[optB88-vdW//rev-vdW-DF2] Ta(CH3)3Cl2 adsorbed on the Si-terminated (10-12) face of TaSi2 after preadsorption of 6.5 CH3 species per nm², surface cell area 1.53 nm² (remark: the same calculation in rev-vdW-DF2 missed its lab check on clean surfaces; the surface itself rearranges; it binds differently on the clean surface): change in E_ads with respect to the pristine surface (positive = less strongly bound) = 0.43 eV
[RPBE//rev-vdW-DF2] adsorbed AlCl3 on Al3Sc(111) (mixed Al/Sc termination, I precoverage 5.2 nm⁻²), surface cell area 1.16 nm² (remark: the same calculation in rev-vdW-DF2 missed its lab check on clean surfaces; it binds differently on the clean surface): change in E_ads with respect to the pristine surface (positive = less strongly bound) = 0.76 eV
[optB88-vdW//rev-vdW-DF2] NH3 on Cp-precovered Mo(321) (2.4 Cp/nm²), surface cell area 1.67 nm² (remark: the same calculation in rev-vdW-DF2 missed its lab check on clean surfaces; the layer has a lower arrangement that the search missed; the clean surface's cell may differ in width): change in E_ads with respect to the pristine surface (positive = less strongly bound) = 0.49 eV
[rev-vdW-DF2] HCOO/Rh(111) precovered with hfac at a density of 1.3 nm⁻², 1.57 nm² cell, hfac: hexafluoroacetylacetonate (remark: this method missed its lab check on clean surfaces; the clean surface's cell may differ in width): change in E_ads with respect to the pristine surface (positive = less strongly bound) = -0.12 eV
[RPBE//rev-vdW-DF2] N2H4 adsorbed on O-precovered Ru(0001) with 5.9 O atoms per nm², surface cell area 1.02 nm² (remark: the same calculation in rev-vdW-DF2 missed its lab check on clean surfaces): change in E_ads with respect to the pristine surface (positive = less strongly bound) = -0.10 eV
[r2SCAN+rVV10//rev-vdW-DF2] IrF6/IrSi(011) (b < a < c setting, Si-terminated) with 19.1 Ir/nm² preadsorbed, surface cell area 1.57 nm² (remark: the same calculation in rev-vdW-DF2 missed its lab check on clean surfaces; it may split as it lands; it binds differently on the clean surface): change in E_ads with respect to the pristine surface (positive = less strongly bound) = 1.87 eV
[RPBE//rev-vdW-DF2] adsorbed SiHCl3 on the mixed Ru/Si-terminated (110) surface of CsCl-type RuSi with a precoverage of 7.2 Cl atoms per nm², surface cell area 0.97 nm² (remark: the same calculation in rev-vdW-DF2 missed its lab check on clean surfaces; an adsorbed state may be short-lived; it may split as it lands; it binds differently on the clean surface): change in E_ads with respect to the pristine surface (positive = less strongly bound) = -0.29 eV
[RPBE//rev-vdW-DF2] SiH2Cl(ads) on Si-terminated t-MoSi2(112) (Br precoverage = 6.5 nm⁻²), surface cell area 1.24 nm² (remark: the same calculation in rev-vdW-DF2 missed its lab check on clean surfaces; the surface itself rearranges; the layer rearranges into a higher form than its reference, and a lower one may exist; an adsorbed state may be short-lived; the layer has a lower arrangement that the search missed): change in E_ads with respect to the pristine surface (positive = less strongly bound) = 1.57 eV
[optB88-vdW//rev-vdW-DF2] SiH3SiH2* on Si-terminated Mo3Si(110) precovered with 14.8 Si*/nm², surface cell area 1.35 nm² (remark: the same calculation in rev-vdW-DF2 missed its lab check on clean surfaces; an adsorbate has partly split; the layer has a lower arrangement that the search missed): change in E_ads with respect to the pristine surface (positive = less strongly bound) = 0.95 eV
[r2SCAN+rVV10//rev-vdW-DF2] SiHI2 adsorbed on Si-terminated C54-TiSi2(111) precovered with 3.9 (Cp) per nm², 1.82 nm² cell (remark: the same calculation in rev-vdW-DF2 missed its lab check on clean surfaces; the layer rearranges into a higher form than its reference, and a lower one may exist; an adsorbed state may be short-lived; the layer has a lower arrangement that the search missed; the clean surface's cell may differ in width): change in E_ads with respect to the pristine surface (positive = less strongly bound) = 1.21 eV
[optB88-vdW//rev-vdW-DF2] Ir(CH2CHCH2)3(ads) on NH-precovered Ir(111) with a NH areal density of 5.6 × 10^14 cm⁻², surface cell area 1.61 nm² (remark: the same calculation in rev-vdW-DF2 missed its lab check on clean surfaces; the layer has a lower arrangement that the search missed; the search may have missed a lower arrangement of the layer; it binds differently on the clean surface): change in E_ads with respect to the pristine surface (positive = less strongly bound) = 0.46 eV
[optB88-vdW//rev-vdW-DF2] Al(CH3CH(CH2)CH3)3 adsorbed on Al-terminated RuAl(100) precovered with 2.5 (Cp) per nm², 1.61 nm² cell (remark: the same calculation in rev-vdW-DF2 missed its lab check on clean surfaces; it binds differently on the clean surface): change in E_ads with respect to the pristine surface (positive = less strongly bound) = 0.55 eV
[optB88-vdW//rev-vdW-DF2] SiH3SiH2 adsorbed on Si-terminated CoSi2(111) precovered with 2.7 (Cp) per nm², 1.49 nm² cell (remark: the same calculation in rev-vdW-DF2 missed its lab check on clean surfaces; the layer rearranges into a higher form than its reference, and a lower one may exist; a bond is so stretched that an adsorbate may be little more than its pieces; the search may have missed a lower arrangement of the layer; the clean surface was searched harder than the layer; the clean surface's cell may differ in width): change in E_ads with respect to the pristine surface (positive = less strongly bound) = 0.23 eV
[RPBE//rev-vdW-DF2] SiH2I2 adsorbed on Si-terminated NbSi2(10-12) precovered with 3.9 N(CH3)2 per nm², 1.53 nm² cell (remark: the same calculation in rev-vdW-DF2 missed its lab check on clean surfaces; an adsorbed state may be short-lived; it may split as it lands; an adsorbate has partly split; it binds differently on the clean surface): change in E_ads with respect to the pristine surface (positive = less strongly bound) = 0.77 eV
[optB88-vdW//rev-vdW-DF2] AlI3 adsorbate on the Al termination of θ-CuAl2(001) with an existing iodine adlayer of 6.8 atoms nm⁻², surface cell area 1.46 nm² (remark: the same calculation in rev-vdW-DF2 missed its lab check on clean surfaces; the surface itself rearranges; an adsorbed state may be short-lived; it binds differently on the clean surface): change in E_ads with respect to the pristine surface (positive = less strongly bound) = 1.59 eV
[optB88-vdW//rev-vdW-DF2] SiHCl3/CO-covered δ-Ni2Si(100) (b < a < c, Ni-terminated, 5.7 CO/nm²), surface cell area 1.05 nm² (remark: the same calculation in rev-vdW-DF2 missed its lab check on clean surfaces; the layer rearranges into a higher form than its reference, and a lower one may exist; it may split as it lands; an adsorbed state may be short-lived): change in E_ads with respect to the pristine surface (positive = less strongly bound) = 0.82 eV
[rev-vdW-DF2] SiH3N(CH3)2(ads) on Si-terminated t-WSi2(112) (W precoverage = 18.5 nm⁻²), surface cell area 1.24 nm² (remark: this method missed its lab check on clean surfaces; a pose with a barely broken bond is lower; an adsorbed state may be short-lived; it may split as it lands; the layer is metastable; it binds differently on the clean surface): change in E_ads with respect to the pristine surface (positive = less strongly bound) = -2.61 eV
[RPBE//rev-vdW-DF2] adsorbed Si2Cl6 on CoSi(100) (mixed Co/Si termination, Cl precoverage 6.8 nm⁻²), surface cell area 1.17 nm² (remark: the same calculation in rev-vdW-DF2 missed its lab check on clean surfaces; an adsorbed state may be short-lived; it binds differently on the clean surface): change in E_ads with respect to the pristine surface (positive = less strongly bound) = 0.23 eV